{"formula": "loss of one H atom from adsorbed CH3C(O)CHC(CH2)O to the Ru(0001) surface, leaving CH2C(O)CHC(CH2)O* and H*", "xc": "optB88-vdW//rev-vdW-DF2", "remark": "the same calculation in rev-vdW-DF2 missed its lab check", "activation barrier from the adsorbed reactant [eV]": 0.25}
{"formula": "reaction Ti(CH3NCH2)(N(CH3)2)Cl2* → Ti(N(CH3)2)Cl2* + CH3NCH2* on Si-terminated C54-TiSi2(111)", "xc": "optB88-vdW//rev-vdW-DF2", "remark": "the same calculation in rev-vdW-DF2 missed its lab check; only an estimate, as no saddle converged", "activation barrier from the adsorbed reactant [eV]": 0.78}
{"formula": "elementary step *NO → *N + *O on the Al/Co-terminated (110) surface of CoAl", "xc": "r2SCAN+rVV10//rev-vdW-DF2", "remark": "the same calculation in rev-vdW-DF2 missed its lab check; the slab's lower magnetic state isn't used", "activation barrier from the adsorbed reactant [eV]": 0.27}
{"formula": "CH2CH* dissociation into CH2* and CH* on Ir(211)", "xc": "RPBE//rev-vdW-DF2", "activation barrier from the adsorbed reactant [eV]": 1.44}
{"formula": "dissociation step Mo(NH3)(CO)3(ad) → Mo(NH3)(CO)2(ad) + CO(ad) on β-Mo2N(001) with mixed Mo/N termination", "xc": "optB88-vdW//rev-vdW-DF2", "remark": "the same calculation in rev-vdW-DF2 missed its lab check; only an estimate, as no saddle converged", "activation barrier from the adsorbed reactant [eV]": 0.26}
{"formula": "the reaction CCHCO* → CHC* + CO* on Rh(111)", "xc": "r2SCAN+rVV10//rev-vdW-DF2", "remark": "the same calculation in rev-vdW-DF2 missed its lab check; the slab's lower magnetic state isn't used", "activation barrier from the adsorbed reactant [eV]": 0.71}
{"formula": "loss of one F atom from adsorbed AlF3 to the Mo(110) surface, leaving AlF2* and F*", "xc": "rev-vdW-DF2", "remark": "this method missed its lab check", "activation barrier from the adsorbed reactant [eV]": 0.51, "energy of the transition state relative to the gas-phase reactant [eV]": -1.42}
{"formula": "CHNH(a) → HCN(a) + H(a) on IrAl(110)-Al/Ir", "xc": "r2SCAN+rVV10//rev-vdW-DF2", "remark": "the same calculation in rev-vdW-DF2 missed its lab check", "activation barrier from the adsorbed reactant [eV]": 1.55}
{"formula": "loss of one H atom from adsorbed CH2C to the Ni(111) surface, leaving CHC* and H*", "xc": "rev-vdW-DF2", "remark": "this method missed its lab check", "activation barrier from the adsorbed reactant [eV]": 0.84}
{"formula": "the reaction CH3CHCH2* → CH3CCH2* + H* on Cu(111)", "xc": "rev-vdW-DF2", "remark": "this method missed its lab check", "activation barrier from the adsorbed reactant [eV]": 1.41, "energy of the transition state relative to the gas-phase reactant [eV]": 0.97}
{"formula": "SiH2N(CH3)2* → N(CH3)2* + SiH2* on Si-terminated NbSi2(10-12)", "xc": "rev-vdW-DF2", "remark": "this method missed its lab check; the barrier may be too low, as DFT didn't follow the whole path", "activation barrier from the adsorbed reactant [eV]": 0.42}
{"formula": "splitting of chemisorbed or physisorbed Al(CH3)3Cl into Al(CH3)2Cl* + CH3* on aluminum-terminated θ-CuAl2(001)", "xc": "rev-vdW-DF2", "remark": "this method missed its lab check; the saddle has no imaginary mode on a rigid slab; an earlier saddle may be higher", "activation barrier from the adsorbed reactant [eV]": 0.28}
{"formula": "SiHCH3* dissociation to CH3* and SiH* on the silicon-terminated hexagonal MoSi2(10-11) surface", "xc": "RPBE//rev-vdW-DF2", "activation barrier from the adsorbed reactant [eV]": 1.18}
{"formula": "loss of one Cl atom from adsorbed SiH3Cl to the W(110) surface, leaving SiH3* and Cl*", "xc": "RPBE//rev-vdW-DF2", "remark": "it probably has a faster way to split; only an estimate, as no saddle converged", "activation barrier from the adsorbed reactant [eV]": 0.43, "energy of the transition state relative to the gas-phase reactant [eV]": -1.64}
{"formula": "reaction TiCp(NH)Cl3* → TiCp(NH)Cl2* + Cl* on N/Ti-terminated TiN(100)", "xc": "optB88-vdW//rev-vdW-DF2", "remark": "the same calculation in rev-vdW-DF2 missed its lab check", "activation barrier from the adsorbed reactant [eV]": 0.50}
{"formula": "the reaction CNH* → NH* + C* on Ni-terminated δ-Ni2Si(100) (axes b < a < c)", "xc": "r2SCAN+rVV10//rev-vdW-DF2", "remark": "the same calculation in rev-vdW-DF2 missed its lab check", "activation barrier from the adsorbed reactant [eV]": 1.86}
{"formula": "dissociation of adsorbed AlH2Br into adsorbed AlH2 and an adsorbed Br atom on Al-terminated γ-TiAl(110)", "xc": "optB88-vdW//rev-vdW-DF2", "remark": "the same calculation in rev-vdW-DF2 missed its lab check; a bond is so stretched that an adsorbate may be little more than its pieces", "activation barrier from the adsorbed reactant [eV]": 0.46}
{"formula": "elementary step CHCCHCO* + * → CCCHCO* + H* on CoSi2(111) with Si termination", "xc": "optB88-vdW//rev-vdW-DF2", "remark": "the same calculation in rev-vdW-DF2 missed its lab check", "activation barrier from the adsorbed reactant [eV]": 1.49, "energy of the transition state relative to the gas-phase reactant [eV]": -1.54}
{"formula": "Ta(NH2)(HI)I3(ads) → Ta(NH2)I3(ads) + HI(ads) on ε-TaN(10-11) (N termination)", "xc": "RPBE//rev-vdW-DF2", "remark": "further bonds break past the saddle; the top lies below the separated reactants or products", "activation barrier from the adsorbed reactant [eV]": -0.06}
{"formula": "SiF3N(CH3)2(ads) → SiF2N(CH3)2(ads) + F(ads) on Si-terminated PtSi(011) (axes b < a < c)", "xc": "RPBE//rev-vdW-DF2", "remark": "the reactant is unbound in this method, so this means little", "activation barrier from the adsorbed reactant [eV]": 0.59}